{"formula": "monoclinic Cd2SnZnO4", "sg": "Pm", "case": "(001) biaxial strain, ε = -2.4%", "xc": "PBE+D3(BJ)", "remark": "doubtful: the gap is so narrow that the bands may be inverted", "electron effective mass m* [m0]": 0.42}
{"formula": "cubic Cs2LiBiBr6", "sg": "Fm-3m", "xc": "GLLB-SC", "electron effective mass m* [m0]": 0.55}
{"formula": "monoclinic SnSi5C6", "sg": "Cm", "case": "(001) biaxial strain, ε = -2%", "xc": "PBE", "electron effective mass m* [m0]": 0.29}
{"formula": "orthorhombic Y3TaO7", "sg": "Cmcm", "case": "constrained to the Sc3TaO7 lattice", "xc": "r2SCAN+rVV10", "electron effective mass m* [m0]": 1.14}
{"formula": "In3AlN4", "sg": "Pm", "xc": "r2SCAN", "electron effective mass m* [m0]": 0.10}
{"formula": "trigonal RbAu3Se2", "sg": "P-3m1", "case": "(0001) biaxial strain, ε = +2.4%", "xc": "LDA+SOC", "electron effective mass m* [m0]": 0.30}
{"formula": "tetragonal In2GaAlP4", "sg": "I-4", "case": "(100) biaxial strain, ε = +2%", "xc": "PBEsol", "electron effective mass m* [m0]": 0.10}
{"formula": "trigonal ordered Mg0.5Zn0.5O", "sg": "P3m1", "xc": "PBEsol", "electron effective mass m* [m0]": 0.26}